DFT results

Crystal	Case	Theory	Remark	Result
SiOCH, modeled as methylated amorphous SiO$_2$ with 2.8 Si-CH$_3$ and 1.4 OH per nm²	H2O adsorbed on a full inhibitor layer of acetic acid (bound by AcOH + OH* → C2H3O2* + H2O; 0.7 per nm²), in-plane cell area 1.45 nm², pressure of the gas 10 Pa	transition-state theory on HSE06-D3(BJ)//r2SCAN+rVV10	r2SCAN+rVV10 missed its lab check on layers' densities and losses; one patch of a glass that a learned potential made; the slab may have a lower form	log10 of the equilibrium fractional coverage of the molecular (non-dissociated) precursor state at 250 °C, ignoring its reactions -6.7
amorphous Al$_2$O$_3$ surface with an OH density of 7.2 nm⁻²	MoO2Cl2 adsorbed on a full inhibitor layer of bis(dimethylamino)dimethylsilane (bound by SiMe2(NMe2)2 + H* → SiC4H12N* + C2H7N; 1.8 per nm²), less one molecule per cell,, in-plane cell area 1.11 nm², pressure of the gas 10 Pa	transition-state theory on HSE06-D3(BJ)//r2SCAN+rVV10	not checked against measurements; one patch of a glass that a learned potential made; the slab has a lower form; with estimated vibrations	log10 of the equilibrium fractional coverage of the molecular (non-dissociated) precursor state at 400 °C, ignoring its reactions -2.2
Cu(111) (clean surface)	(diethylamino)trimethylsilane adsorbed, in-plane cell area 0.88 nm², pressure of the gas 10 Pa	transition-state theory on optB88-vdW//r2SCAN+rVV10	not checked against measurements	log10 of the equilibrium fractional coverage of the molecular (non-dissociated) precursor state at 250 °C, ignoring its reactions -5.4
TiN(111), with a full layer of O in the places of the next N, and H on one O in three	ethanol adsorbed, 0.93 nm² cell, gas at 10 Pa	transition-state theory on rev-vdW-DF2//r2SCAN+rVV10	not checked against measurements	log10 of the equilibrium fractional coverage of the molecular (non-dissociated) precursor state at 250 °C, ignoring its reactions -5.9
amorphous Si$_3$N$_4$, surface groups: 4.3 NH$_2$/nm² + 4.3 NH/nm²	RuO4 adsorbed, in-plane cell area 1.16 nm², pressure of the gas 10 Pa	transition-state theory on r2SCAN+rVV10	not checked against measurements; an electron probably moves on adsorption; its electronic state is in doubt; one patch of a glass that a learned potential made; the slab has a lower form	log10 of the equilibrium fractional coverage of the molecular (non-dissociated) precursor state at 250 °C, ignoring its reactions -4.8
Mo(110) (clean surface)	tris(dimethylamino)(methyl)silane adsorbed, in-plane cell area 1.12 nm², pressure of the gas 10 Pa	transition-state theory on r2SCAN+rVV10	-	log10 of the equilibrium fractional coverage of the molecular (non-dissociated) precursor state at 250 °C, ignoring its reactions -1.3
OH-terminated wz-CoO(0001), 5.7 bridge-bonded OH per nm², a model for cobalt's native oxide	HfCl4 adsorbed on a full inhibitor layer of acetic acid (bound by AcOH + OH* → C2H3O2* + H2O; 5.7 per nm²), less one molecule per cell,, in-plane cell area 1.40 nm², pressure of the gas 10 Pa	transition-state theory on optB88-vdW//r2SCAN+rVV10	not checked against measurements; this method nearly closes the oxide's gap; with estimated vibrations	log10 of the equilibrium fractional coverage of the molecular (non-dissociated) precursor state at 250 °C, ignoring its reactions 0.0
W(110) (clean surface)	trimethylaluminium adsorbed on a full inhibitor layer of (dimethylamino)trimethylsilane (bound by SiMe3(NMe2) → SiC5H14N* + ½ H2; 2.0 per nm²), in-plane cell area 1.48 nm², pressure of the gas 10 Pa	transition-state theory on optB88-vdW//r2SCAN+rVV10	not checked against measurements; with estimated vibrations	log10 of the equilibrium fractional coverage of the molecular (non-dissociated) precursor state at 250 °C, ignoring its reactions -7.1
amorphous HfO2 with 6.7 OH per nm²	MoO2Cl2 adsorbed on a full inhibitor layer of aniline (bound by aniline + OH* → C6H6N* + H2O; 4.2 per nm²), 1.19 nm² cell, gas at 10 Pa	transition-state theory on HSE06-D3(BJ)//r2SCAN+rVV10	not checked against measurements; one patch of a glass that a learned potential made; with estimated vibrations	log10 of the equilibrium fractional coverage of the molecular (non-dissociated) precursor state at 400 °C, ignoring its reactions -9.0
amorphous TiO$_2$ surface with an OH density of 4.1 nm⁻²	HfCl4 adsorbed on a full inhibitor layer of acetylacetone (enol) (bound by Hacac + OH* → C5H7O2* + H2O; 2.0 per nm²), less one molecule per cell,, in-plane cell area 1.46 nm², pressure of the gas 10 Pa	transition-state theory on r2SCAN+rVV10	not checked against measurements; a better pose may have been missed; one patch of a glass that a learned potential made; with estimated vibrations	log10 of the equilibrium fractional coverage of the molecular (non-dissociated) precursor state at 250 °C, ignoring its reactions 0.0
amorphous Ta$_2$O$_5$ surface with an OH density of 4.7 nm⁻²	bis(ethylcyclopentadienyl)ruthenium adsorbed on a full inhibitor layer of acetylacetone (enol) (bound by Hacac + OH* → C5H7O2* + H2O; 3.1 per nm²), less one molecule per cell,, in-plane cell area 1.27 nm², pressure of the gas 10 Pa	transition-state theory on HSE06-D3(BJ)//r2SCAN+rVV10	not checked against measurements; one patch of a glass that a learned potential made; the slab has a lower form; with estimated vibrations	log10 of the equilibrium fractional coverage of the molecular (non-dissociated) precursor state at 250 °C, ignoring its reactions -3.6
bare Ru(0001)	bis(ethylcyclopentadienyl)ruthenium adsorbed on a full inhibitor layer of thiophene (bound by thiophene → C4H4S*; 2.5 per nm²), 1.57 nm² cell, gas at 10 Pa	transition-state theory on r2SCAN+rVV10	not checked against measurements; with estimated vibrations	log10 of the equilibrium fractional coverage of the molecular (non-dissociated) precursor state at 250 °C, ignoring its reactions -5.3